Relaxed structures from a DFT study of a Ga vacancy near the interface of Si3N4 on the polar faces of Al0.25Ga0.75N

They can include metastable forms and reference structures, such as a clean host or a free molecule. Learned potentials proposed many of the starting structures, and made any amorphous part.

A periodic cell (Al20Ga54H21N146Si50, charge +1), relaxed in HSE06:
291
Lattice="11.4786 0 0 -0.4415 11.4701 0 -0.3003 -0.2072 23.7841" pbc="T T T"
H 7.279 10.337 0.016
N 10.195 1.208 0.468
N 0.032 6.641 0.52
N 9.172 4.414 0.67
N 6.993 1.987 0.803
N 3.829 2.723 0.829
N 0.747 3.53 0.833
N 6.092 5.035 0.75
N 2.123 8.916 0.826
N 10.559 9.69 0.82
N 4.306 11.083 0.768
N 8.301 7.38 0.912
N 5.244 8.056 0.896
N 1.636 0.423 0.951
N 7.467 10.431 1.003
N 3.092 5.815 1.061
Ga 8.746 2.505 1.232
Al 0.399 1.68 1.337
Ga 1.764 7.079 1.349
Ga 10.133 7.868 1.322
Al 9.247 10.978 1.308
Ga 6.535 0.282 1.419
Ga 3.364 0.894 1.418
Ga 5.69 3.202 1.379
Ga 2.567 4.082 1.445
Ga 10.945 4.887 1.374
Ga 7.835 5.581 1.43
Al 4.786 6.284 1.432
Al 0.834 10.197 1.411
Ga 6.987 8.642 1.533
Ga 3.9 9.336 1.486
N 9.224 10.944 3.23
N 0.355 1.756 3.255
N 8.794 2.523 3.251
N 5.662 3.332 3.345
N 10.96 4.861 3.289
N 4.857 6.346 3.348
N 1.708 7.142 3.341
N 10.096 7.85 3.287
N 0.855 10.087 3.323
N 6.524 0.213 3.372
N 3.49 0.958 3.372
N 2.569 4.058 3.425
N 7.83 5.554 3.359
N 6.95 8.625 3.444
N 3.894 9.325 3.415
Al 3.049 5.863 3.779
Ga 1.684 0.453 3.898
Ga 10.096 1.246 3.93
Ga 6.999 2.021 3.915
Ga 3.9 2.764 3.946
Ga 0.791 3.527 3.91
Ga 9.203 4.295 3.938
Ga 10.541 9.655 3.92
Al 6.094 5.063 3.959
Ga -0.04 6.619 3.976
Ga 8.327 7.35 3.966
Al 5.222 8.089 4.003
Al 2.132 8.867 3.986
Ga 7.452 10.443 3.961
Ga 4.343 11.147 4.026
N 3.061 6.102 5.712
N 0.523 3.471 5.834
N 1.694 0.456 5.886
N 10.096 1.22 5.89
N 7.006 1.956 5.897
N 4.081 2.568 5.864
N 9.24 4.307 5.897
N 6.111 5.043 5.852
N -0.04 6.567 5.936
N 8.332 7.365 5.908
N 5.202 8.133 5.887
N 2.157 8.868 5.893
N 10.531 9.654 5.877
N 7.422 10.458 5.917
N 4.374 11.113 5.982
Al 6.55 0.212 6.531
Ga 8.775 2.498 6.513
Al 10.937 4.851 6.546
Ga 7.872 5.571 6.498
Ga 4.813 6.325 6.52
Al 1.678 7.135 6.499
Ga 10.1 7.886 6.534
Ga 6.981 8.652 6.504
Al 3.896 9.352 6.521
Ga 0.818 10.145 6.55
Ga 9.203 10.911 6.544
Ga 3.439 0.898 6.592
Ga 0.382 1.684 6.58
Ga 5.732 3.275 6.559
N 6.538 0.211 8.437
N 10.988 4.792 8.426
N 7.823 5.55 8.433
N 1.719 7.093 8.377
N 6.946 8.623 8.447
N 3.921 9.317 8.411
N 3.425 0.979 8.535
N 0.416 1.688 8.533
N 8.764 2.498 8.454
N 5.644 3.277 8.499
N 4.829 6.308 8.468
N 10.105 7.907 8.475
N 0.842 10.188 8.521
N 9.21 10.908 8.495
N 2.617 3.99 8.743
Ga 9.188 4.307 9.04
Ga -0.044 6.604 9.043
Ga 8.312 7.357 9.024
Al 5.228 8.087 9.034
Ga 10.08 1.222 9.121
Ga 6.996 1.986 9.104
Al 3.95 2.698 9.136
Al 6.109 5.028 9.069
Ga 3.031 5.858 9.096
Ga 2.153 8.861 9.118
Ga 7.428 10.402 9.094
Ga 4.322 11.111 9.078
Al 1.716 0.442 9.189
Ga 0.788 3.494 9.158
Ga 10.556 9.689 9.202
N 8.342 7.375 10.927
N 5.211 8.075 10.917
N 3.914 2.746 11.023
N 9.194 4.308 10.957
N 6.128 4.992 10.954
N 2.965 5.838 11.041
N -0.019 6.635 10.957
N 4.267 11.035 11.012
N 1.684 0.442 11.1
N 10.067 1.287 11.057
N 7.042 1.974 11.068
N 0.809 3.485 11.147
N 2.176 8.799 11.078
N 7.429 10.405 11.053
N 10.555 9.749 11.214
Ga 10.961 4.863 11.546
Ga 6.466 0.161 11.606
Al 8.789 2.574 11.589
Ga 7.861 5.616 11.595
Ga 4.787 6.266 11.572
Ga 10.094 7.896 11.614
Ga 6.982 8.589 11.572
Al 3.926 9.253 11.612
Ga 3.472 0.945 11.728
Al 0.348 1.692 11.667
Ga 5.68 3.222 11.655
Al 1.665 7.068 11.688
Ga 2.604 4.048 11.793
Ga 9.127 11.02 11.773
Ga 0.939 10.106 11.883
H 0.228 1.484 13.241
H 3.68 1.103 13.301
N 6.099 0.029 13.435
N 8.945 2.943 13.39
N 10.795 5.196 13.464
N 8.076 5.763 13.504
N 5.009 6.099 13.462
N 9.985 7.808 13.5
N 6.975 8.27 13.454
N 1.387 7.154 13.553
N 4.054 8.683 13.557
N 5.577 3.136 13.743
N 2.951 4.276 13.661
N 9.025 -0.001 13.811
N 1.571 9.828 13.816
H -0.02 4.531 13.89
Si 9.151 4.562 13.943
H 6.545 3.394 13.963
Si 8.39 7.406 14.016
H 4.26 9.615 13.95
Si -0.22 6.838 14.124
Si 5.485 7.61 14.05
Si 4.549 4.649 14.226
H 0.454 2.644 14.316
Si 2.379 8.343 14.322
H 9.322 10.98 14.368
Si 5.624 1.354 14.476
Si 6.96 11.192 14.497
Si 8.85 1.724 14.576
N 0.556 3.391 15.011
Si 2.175 3.906 15.131
Si 0.9 10.605 15.114
N 7.273 1.387 15.162
N 1.533 0.806 15.381
N 10.676 10.655 15.532
N 9.205 4.313 15.607
N 3.373 2.747 15.71
N 8.459 7.853 15.718
N 4.665 0.479 15.777
N 10.108 1.838 15.771
N 5.685 7.655 15.758
N 6.587 10.179 15.792
N -0.39 6.789 15.871
Si 10.621 3.459 16.033
N 4.7 4.84 15.953
N 2.806 8.048 16.009
Si -0.09 0.809 16.14
Si 3.028 1.186 16.148
H 9.041 5.101 16.217
N 1.944 5.257 16.254
Si 7.032 8.59 16.296
N 1.283 10.022 16.748
Si 4.532 3.35 16.85
Si 9.802 7.583 16.753
Si 4.37 7.934 16.751
Si 5.27 10.869 16.783
H 6.418 2.067 16.936
Si 0.489 5.753 17.01
Si 3.435 5.4 17.06
Si -0.367 10.199 17.151
Si 2.507 9.166 17.45
N 4.24 9.58 17.379
N 11.07 4.217 17.473
N 5.688 2.366 17.586
H 6.809 6.053 17.698
N 2.59 1.363 17.791
N 10.297 8.916 17.79
N -0.143 0.315 17.862
N 9.401 6.432 17.945
N 6.842 0.125 18.035
N 4.048 6.709 17.955
N 7.078 8.772 18.009
N 3.492 4.013 18.065
H 2.028 0.628 18.192
N 0.602 6.75 18.441
H 8.747 2.148 18.523
Si 7.929 5.997 18.652
Si 7.366 10.365 18.733
Si 2.671 2.737 18.799
Si 10.063 3.895 18.91
Si 5.904 1.284 19.013
N 9.652 2.213 18.978
N 8.356 4.433 19.201
Si 10.567 6.519 19.229
N 2.108 8.851 19.186
Si 10.363 0.688 19.274
N 8.975 10.677 19.354
Si 10.106 9.302 19.489
Si 6.498 8.129 19.57
Si 4.27 6.285 19.674
N 4.979 -0.06 19.814
N 1.299 3.037 19.828
Si 1.602 7.271 19.786
N 10.932 4.985 19.937
N 3.81 2.3 19.984
N 5.422 4.912 20.031
N 2.561 5.867 20.129
N 7.494 6.865 20.102
N 4.892 7.931 20.123
N 6.394 2.488 20.228
N 9.894 7.78 20.171
N 6.638 9.757 20.172
Si 7.103 4.058 20.29
N 2.137 0.324 20.361
N -0.027 9.893 20.44
Si 1.716 10.068 20.424
Si 1.128 4.666 20.467
Si 4.892 3.373 20.611
Si 3.77 0.737 20.654
Si 4.783 9.744 20.652
Si 1.127 1.604 20.904
N 10.988 0.94 20.998
H -0.385 10.705 20.956
Si 8.687 7.379 21.317
H 0.149 8.23 21.346
N 0.694 7.369 21.398
N 3.14 9.894 21.52
Si 7.262 10.093 21.767
N 8.373 0.279 22.016
N 7.345 4.326 22.029
N 0.776 4.836 22.185
N 9.539 6.032 22.208
N 8.198 8.744 22.18
H 7.564 0.833 22.314
N 4.066 0.946 22.333
N 4.503 3.652 22.268
N 5.532 10.152 22.257
Si 9.809 1.258 22.365
N 1.663 2.301 22.396
N 10.107 3.039 22.38
H 5.462 6.149 22.388
Si -0.175 6.244 22.478
Si 8.954 4.409 22.678
Si 5.764 4.757 22.776
Si 4.052 10.833 22.799
Si 3.418 2.418 22.887
Si 0.364 3.354 22.888
H 1.895 8.71 23.59
H 10.208 9.464 23.582
H 7.948 7.341 23.687
H 4.979 7.917 23.661

A periodic cell (Al40Ga109H42N292Si100, charge +4, net moment 1 μB), relaxed in HSE06:
583
Lattice="11.0371 11.4701 0 -11.9201 11.4701 0 -0.3003 -0.2072 23.7841" pbc="T T T"
H -4.219 10.356 0.017
H 7.275 10.352 0.014
N 0.014 6.646 0.506
N -1.733 12.686 0.473
N 9.751 12.68 0.466
N -0.405 18.115 0.529
N -2.32 4.419 0.665
N -2.743 15.885 0.671
N 0.726 3.531 0.823
N 2.124 8.939 0.812
N -0.925 9.7 0.816
N -7.18 11.098 0.783
N 4.301 11.094 0.764
N -4.943 13.474 0.848
N 6.542 13.467 0.803
N -8.092 14.199 0.824
N 3.385 14.199 0.821
N 0.306 15.005 0.828
N -5.825 16.501 0.75
N 5.633 16.512 0.751
N 1.677 20.388 0.846
N -1.354 21.17 0.824
N -3.196 7.387 0.903
N -6.251 8.061 0.909
N 5.246 8.076 0.876
N -3.615 18.857 0.913
N -4.021 10.441 1.003
N 7.464 10.442 1.001
N -10.27 11.907 1.003
N 1.189 11.909 0.963
N 2.649 17.291 0.964
Ga -3.172 13.98 1.228
Ga 8.293 13.977 1.224
Al 0.383 1.675 1.342
N 3.078 5.825 1.282
Ga 1.7 7.137 1.297
Ga -1.377 7.885 1.306
Al -2.242 10.991 1.303
Al 9.246 10.981 1.301
Al -0.047 13.171 1.344
Ga -1.773 19.341 1.316
Ga 2.523 4.003 1.414
Ga -0.561 4.891 1.363
Ga -3.667 5.586 1.419
Al 4.852 6.309 1.382
Al 0.821 10.221 1.409
Ga -5.393 11.755 1.425
Ga 6.087 11.765 1.41
Ga 2.919 12.387 1.419
Ga -6.247 14.68 1.407
Ga 5.234 14.681 1.379
Ga 2.131 15.576 1.442
Ga -0.962 16.358 1.378
Ga -4.064 17.054 1.424
Al 4.312 17.755 1.44
Ga 1.34 18.536 1.363
Al 0.397 21.67 1.426
Ga -4.51 8.651 1.527
Ga 7.002 8.656 1.528
Ga -7.587 9.346 1.496
Ga 3.903 9.363 1.48
Ga -8.544 12.38 1.46
N -2.695 2.528 3.246
Al 3.04 5.863 3.222
N 9.222 10.947 3.227
N -2.263 10.951 3.228
N 0.341 1.766 3.262
N -0.538 4.872 3.281
N 4.859 6.353 3.348
N -1.396 7.86 3.278
N 0.85 10.091 3.321
N -0.094 13.243 3.265
N -3.137 13.999 3.252
N 5.211 14.806 3.346
N -0.955 16.332 3.297
N -1.818 19.326 3.285
N 0.418 21.568 3.339
N 2.536 4.071 3.419
N -3.668 5.563 3.35
N -6.661 6.351 3.366
N 1.699 7.154 3.363
N -4.545 8.633 3.441
N 6.945 8.626 3.444
N 3.89 9.326 3.414
N -7.592 9.356 3.427
N -5.406 11.691 3.381
N 6.078 11.686 3.365
N 3.048 12.436 3.373
N -6.296 14.815 3.402
N 2.13 15.536 3.394
N -4.09 17.027 3.357
N 1.287 18.603 3.368
N -8.429 12.5 3.45
Ga 0.758 3.538 3.904
Ga -2.306 4.301 3.927
Ga -0.066 6.625 3.948
Ga -0.948 9.666 3.909
Ga 7.449 10.454 3.945
Ga -10.244 11.935 3.903
Ga 1.239 11.942 3.886
Ga -1.826 12.723 3.928
Ga 9.637 12.72 3.924
Ga -4.924 13.492 3.902
Ga 6.542 13.5 3.908
Ga -2.703 15.764 3.929
Al 2.593 17.312 3.902
Ga -1.377 21.129 3.92
Ga -3.175 7.356 3.95
Al -6.276 8.097 4.004
Al 5.216 8.099 3.983
Al 2.13 8.883 3.97
Ga -4.035 10.446 3.96
Ga -7.142 11.169 4.044
Ga 4.34 11.165 4.022
Ga 3.456 14.241 3.974
Ga -8.058 14.309 4.041
Ga 0.363 15.006 3.951
Al -5.815 16.543 3.95
Al 5.629 16.54 3.957
Ga -0.473 18.09 3.981
Ga -3.581 18.827 3.954
Al 1.692 20.337 3.996
N 0.499 3.476 5.827
N -5.767 16.507 5.85
N 5.647 16.521 5.846
N 2.552 17.32 5.837
N -1.401 1.224 5.888
N -2.261 4.313 5.89
N -0.073 6.57 5.919
N -3.176 7.367 5.896
N -6.299 8.145 5.886
N 5.18 8.123 5.878
N -9.318 8.864 5.901
N 2.156 8.874 5.885
N -0.949 9.658 5.873
N -4.063 10.463 5.918
N 7.418 10.468 5.905
N -10.222 11.947 5.901
N 1.255 11.953 5.872
N -1.817 12.696 5.885
N -4.931 13.429 5.893
N 6.537 13.433 5.89
N 3.452 14.223 5.919
N 0.341 15.02 5.909
N -2.644 15.762 5.887
N -0.474 18.036 5.935
N -3.581 18.841 5.902
N -1.386 21.132 5.877
N 4.365 11.122 5.977
N -7.124 11.169 6.003
N -8.108 14.372 6.14
Ga -2.738 2.5 6.501
Al -0.572 4.843 6.524
Ga -3.647 5.569 6.485
Ga -6.72 6.329 6.507
Ga -1.455 7.916 6.529
Ga -4.529 8.657 6.502
Ga 7.026 8.685 6.501
Al -7.592 9.368 6.525
Al 3.892 9.381 6.531
Ga 0.794 10.226 6.546
Ga -2.281 10.93 6.542
Ga 9.207 10.911 6.537
Al -5.37 11.681 6.542
Al 6.099 11.694 6.523
Ga -3.127 13.965 6.51
Ga 5.218 14.736 6.523
Ga 2.132 15.528 6.514
Al -0.912 16.276 6.519
Ga -3.945 17.035 6.498
Al 1.282 18.566 6.486
Ga -1.788 19.352 6.531
Ga 0.36 1.685 6.556
Ga 5.158 6.41 6.628
Al 1.412 7.377 6.594
Ga -10.651 10.135 6.551
Ga -8.498 12.389 6.635
Ga 3.014 12.448 6.556
Ga -0.053 13.229 6.55
Ga -6.114 14.743 6.589
N 3.227 3.975 6.778
N 3.063 3.944 8.035
N -2.72 2.496 8.447
N -0.494 4.793 8.411
N -3.664 5.558 8.421
N 1.726 7.07 8.355
N -4.532 8.622 8.445
N 6.949 8.62 8.437
N -7.554 9.313 8.411
N 3.925 9.317 8.409
N -5.373 11.676 8.443
N 6.098 11.68 8.427
N -3.133 13.964 8.447
N -0.918 16.256 8.412
N -4.076 17.02 8.424
N 1.285 18.563 8.376
N 0.421 1.68 8.522
N -6.655 6.311 8.466
N 4.872 6.316 8.481
N -1.367 7.902 8.464
N -10.637 10.185 8.521
N 0.85 10.176 8.511
N -2.26 10.906 8.491
N 9.208 10.895 8.487
N 2.985 12.464 8.516
N -0.013 13.164 8.518
N -6.206 14.734 8.507
N 5.19 14.751 8.482
N 2.173 15.474 8.475
N -1.811 19.377 8.47
N -8.487 12.413 8.562
Ga -2.349 4.305 9.039
Ga 3.06 5.842 9.014
Ga -3.179 7.357 9.026
Al -6.256 8.073 9.034
Ga -2.692 15.771 9.04
Ga -0.472 18.066 9.03
Ga -3.589 18.829 9.026
Al -5.389 5.029 9.053
Ga -0.07 6.597 9.063
Al 5.241 8.129 9.065
Ga -9.324 8.842 9.118
Ga 2.174 8.89 9.142
Ga -4.039 10.393 9.098
Ga 7.423 10.409 9.097
Ga -7.136 11.075 9.094
Ga 4.315 11.145 9.07
Ga -1.807 12.695 9.116
Ga 9.595 12.662 9.123
Ga -4.866 13.426 9.124
Ga 6.524 13.466 9.094
Al -7.878 14.085 9.112
Al 3.456 14.227 9.103
Ga 0.413 14.982 9.136
Al -5.751 16.476 9.103
Ga 2.579 17.28 9.092
Ga 0.523 3.418 9.227
Ga -0.921 9.696 9.208
Al -10.2 11.886 9.206
Al 1.283 11.926 9.171
Ga -1.359 21.149 9.207
N -2.279 4.304 10.948
N -5.348 4.99 10.942
N 2.964 5.793 10.94
N -3.13 7.37 10.924
N -6.263 8.075 10.916
N 5.209 8.074 10.924
N -0.458 18.103 10.948
N -3.578 18.842 10.924
N -0.014 6.63 10.954
N 7.428 10.402 11.049
N -7.205 11.031 11.021
N 4.268 11.035 11.001
N -8.008 14.226 10.966
N 3.464 14.224 10.998
N -2.72 15.775 10.953
N -5.781 16.457 10.963
N 2.525 17.303 11.034
N -1.411 1.283 11.053
N 0.811 3.483 11.112
N -9.298 8.797 11.078
N 2.187 8.784 11.076
N -4.04 10.4 11.054
N -10.239 11.906 11.103
N 1.247 11.903 11.082
N -1.846 12.755 11.052
N -4.869 13.438 11.075
N 6.598 13.444 11.057
N 0.383 14.956 11.126
N -0.917 9.746 11.209
N -1.365 21.217 11.216
Ga -0.942 16.326 11.54
Al -2.699 2.568 11.59
Ga -0.534 4.876 11.568
Ga -3.63 5.616 11.599
Ga -6.697 6.261 11.566
Ga 4.789 6.258 11.556
Ga -1.388 7.904 11.62
Ga -4.497 8.585 11.575
Ga 6.991 8.587 11.581
Al -7.55 9.243 11.621
Al 3.933 9.265 11.628
Ga -5.444 11.621 11.617
Ga 6.023 11.634 11.603
Al -3.116 14.042 11.594
Ga 5.224 14.69 11.641
Ga -4.039 17.084 11.605
Ga -1.817 19.356 11.614
Al 0.347 1.663 11.676
Al 1.676 7.052 11.671
Ga -8.446 12.406 11.718
Ga 3.031 12.431 11.711
Al -0.08 13.168 11.653
Ga -6.233 14.682 11.657
Al 1.23 18.529 11.683
Ga 2.622 4.032 11.771
Ga -2.346 11.026 11.78
Ga 9.125 11.008 11.787
Ga 2.167 15.52 11.79
Ga -10.536 10.086 11.895
Ga 0.944 10.11 11.887
H 0.233 1.513 13.246
H -0.198 12.952 13.226
H -8.258 12.609 13.278
H 3.236 12.567 13.286
N -2.529 2.94 13.385
N 4.98 6.103 13.443
N -5.819 11.501 13.44
N 5.657 11.493 13.429
N -2.971 14.412 13.39
N -0.679 5.187 13.467
N -3.396 5.761 13.499
N -6.46 6.093 13.454
N 1.399 7.138 13.533
N -1.485 7.801 13.499
N -4.498 8.265 13.452
N 6.974 8.26 13.452
N -1.122 16.663 13.458
N -3.845 17.227 13.508
N 0.945 18.623 13.548
N -1.935 19.273 13.498
N 2.944 4.263 13.634
N -7.421 8.678 13.557
N 4.056 8.688 13.555
N -6.344 14.606 13.728
N 5.134 14.6 13.732
N 2.511 15.747 13.658
N -9.904 9.827 13.815
N 1.564 9.816 13.808
N -2.891 11.469 13.81
N 8.587 11.463 13.806
H -0.02 4.519 13.902
Si -2.331 4.556 13.948
H -5.376 14.869 13.947
H 6.103 14.857 13.948
Si -2.762 16.03 13.945
H -0.459 15.997 13.889
Si -3.084 7.405 14.018
Si -5.99 7.603 14.049
Si 5.482 7.608 14.047
H -7.216 9.607 13.956
H 4.26 9.616 13.96
Si -3.527 18.872 14.02
Si -0.21 6.834 14.123
Si -0.658 18.304 14.123
Si -7.376 16.115 14.214
Si 4.109 16.117 14.222
H 0.451 2.639 14.323
Si 2.381 8.336 14.317
H 0.017 14.111 14.314
Si 1.94 19.807 14.322
H -2.151 10.98 14.37
H 9.324 10.974 14.369
Si -4.513 11.19 14.5
Si 6.959 11.188 14.494
Si -6.285 12.823 14.485
Si 5.179 12.822 14.47
Si -3.064 13.196 14.579
Si 8.408 13.191 14.575
N 0.553 3.392 15.009
N 0.118 14.859 15.008
Si 2.173 3.902 15.122
Si -10.577 10.602 15.114
Si 0.898 10.601 15.108
Si 1.736 15.376 15.128
N -4.641 12.859 15.164
N 6.833 12.853 15.153
N -10.389 12.276 15.375
N 1.093 12.271 15.374
N -0.803 10.651 15.526
N -1.243 22.121 15.529
N -2.274 4.309 15.609
N -2.711 15.779 15.607
N -3.016 7.853 15.716
N -8.545 14.216 15.696
N 2.935 14.215 15.703
N -3.461 19.321 15.717
N -1.368 1.835 15.765
N 5.685 7.648 15.752
N -5.79 7.654 15.756
N -4.889 10.178 15.791
N 6.585 10.174 15.787
N 4.224 11.945 15.769
N -7.252 11.952 15.774
N -1.807 13.306 15.77
N -0.385 6.786 15.866
N -7.226 16.308 15.938
N 4.261 16.309 15.949
N -0.831 18.257 15.869
Si -0.859 3.455 16.038
N -8.671 8.048 16.007
N 2.806 8.042 16
Si -1.293 14.927 16.033
Si -0.09 0.804 16.14
Si -0.527 12.276 16.138
Si -8.892 12.655 16.142
Si 2.587 12.655 16.142
H -2.447 5.094 16.221
N 1.945 5.254 16.24
H -2.878 16.565 16.22
Si -4.445 8.588 16.297
Si 7.031 8.586 16.295
N 1.504 16.727 16.25
Si -7.107 7.932 16.749
Si 4.369 7.931 16.746
N -10.194 10.023 16.747
N 1.281 10.014 16.739
Si -1.673 7.581 16.751
Si -6.208 10.866 16.783
Si 5.268 10.867 16.779
Si -7.388 14.818 16.843
Si 4.092 14.819 16.845
Si -2.117 19.05 16.752
H -5.498 13.541 16.939
H 5.978 13.534 16.935
Si 0.491 5.748 17.006
Si 0.051 17.222 17.009
Si 3.434 5.399 17.051
Si -0.368 10.195 17.146
Si 2.996 16.87 17.056
Si -0.808 21.666 17.15
Si -8.97 9.164 17.449
Si 2.507 9.164 17.445
N -7.238 9.58 17.377
N 4.238 9.576 17.372
N -0.406 4.215 17.475
N -0.846 15.686 17.472
N -6.233 13.838 17.586
N 5.246 13.834 17.582
H -4.668 6.051 17.693
H -5.114 17.522 17.7
N -1.179 8.912 17.788
N -9.328 12.835 17.785
N 2.144 12.832 17.783
N -1.625 20.385 17.788
N -0.143 0.313 17.859
N -2.076 6.428 17.941
N 4.047 6.705 17.95
N -0.582 11.779 17.858
N -2.52 17.9 17.945
N -4.401 8.772 18.009
N 7.074 8.769 18.008
N -5.077 11.594 18.033
N 6.395 11.591 18.032
N 3.609 18.178 17.953
N 3.491 4.011 18.057
N 3.052 15.482 18.059
H -9.886 12.097 18.186
H 1.58 12.099 18.183
N 0.606 6.746 18.437
N 0.16 18.221 18.44
H -3.159 13.614 18.492
Si -3.549 5.997 18.649
H 8.289 13.624 18.556
Si -4.112 10.363 18.734
Si 7.362 10.363 18.731
Si -3.991 17.465 18.651
Si -9.251 14.207 18.795
Si 2.228 14.206 18.791
Si -1.416 3.895 18.913
Si -1.855 15.363 18.908
N -1.827 2.214 18.977
Si -6.013 12.749 19.01
Si 5.456 12.753 19.01
N -2.268 13.681 18.974
N -3.12 4.436 19.206
Si -0.911 6.518 19.224
N -9.37 8.851 19.185
N 2.108 8.851 19.182
N -3.565 15.9 19.198
Si -1.353 17.987 19.229
Si -1.119 0.685 19.267
Si -1.556 12.155 19.27
N -2.503 10.673 19.351
N 8.971 10.675 19.351
Si -1.371 9.301 19.487
Si -1.817 20.77 19.486
Si -4.986 8.13 19.568
Si 6.497 8.125 19.569
Si 4.271 6.285 19.669
Si 3.826 17.754 19.672
N 1.296 3.036 19.826
Si 1.604 7.271 19.778
N -6.941 11.411 19.813
N 4.535 11.403 19.815
N 0.861 14.506 19.826
Si 1.16 18.74 19.785
N -0.543 4.987 19.941
N -0.989 16.453 19.936
N -8.122 13.774 19.992
N 3.376 13.766 19.968
N -6.5 16.381 20.038
N 4.98 16.382 20.027
N 2.562 5.866 20.13
N -3.987 6.867 20.098
N -6.591 7.932 20.123
N 4.889 7.927 20.122
N 2.119 17.336 20.126
N -4.427 18.331 20.104
N -1.584 7.777 20.169
N -4.844 9.757 20.174
N 6.635 9.753 20.172
N -5.531 13.956 20.23
N 5.954 13.957 20.226
N -2.028 19.249 20.171
Si -4.381 4.06 20.287
Si -4.816 15.523 20.284
N -0.028 9.89 20.443
Si -9.766 10.065 20.422
Si 1.715 10.069 20.421
N -9.785 11.792 20.359
N 1.695 11.794 20.356
N -0.472 21.364 20.437
Si 1.133 4.667 20.46
Si 0.687 16.136 20.464
Si 4.78 9.741 20.65
Si 3.326 12.209 20.646
Si -7.031 14.841 20.607
Si 4.449 14.842 20.605
Si -6.699 9.742 20.654
Si -8.153 12.204 20.65
Si 1.124 1.601 20.898
Si 0.685 13.075 20.9
N -0.494 0.94 20.996
H -0.386 10.703 20.956
N -0.933 12.41 20.994
H -0.831 22.173 20.955
Si -2.798 7.382 21.309
H 0.154 8.234 21.344
Si -3.233 18.847 21.317
H -0.295 19.699 21.344
N 0.694 7.369 21.396
N 0.253 18.841 21.398
N -8.342 9.896 21.524
N 3.134 9.886 21.524
Si -4.219 10.092 21.768
Si 7.259 10.087 21.765
N -4.146 4.33 22.029
N -3.548 11.749 22.014
N 7.927 11.746 22.014
N -4.571 15.79 22.028
N 0.783 4.838 22.19
N -1.948 6.029 22.202
N -3.281 8.743 22.184
N 8.192 8.738 22.188
N 0.333 16.306 22.181
N -2.378 17.504 22.214
N 5.528 10.145 22.26
N -5.95 10.153 22.264
H -4.365 12.316 22.259
H 7.114 12.307 22.286
N -7.856 12.413 22.333
N 3.621 12.419 22.327
N -7.421 15.122 22.272
N 4.054 15.123 22.259
Si -1.676 1.255 22.354
N 1.655 2.297 22.398
N -1.382 3.04 22.376
H 5.455 6.142 22.405
H -6.028 6.157 22.384
Si -0.191 6.241 22.448
Si -2.112 12.732 22.356
N 1.219 13.768 22.393
N -1.815 14.509 22.377
Si -0.61 17.716 22.48
Si -2.54 4.411 22.671
Si -2.957 15.88 22.674
Si -7.433 10.831 22.803
Si 4.048 10.838 22.791
Si -6.144 16.214 22.764
Si 5.304 16.235 22.773
Si 0.346 3.35 22.869
Si -8.504 13.88 22.873
Si 2.972 13.892 22.881
Si -0.075 14.826 22.885
H 4.998 7.974 23.644
H 1.897 8.759 23.575
H -1.277 9.478 23.577
H 1.446 20.171 23.61
H -1.694 20.943 23.585
H -3.554 7.356 23.678
H -6.527 7.91 23.673
H -3.963 18.823 23.687
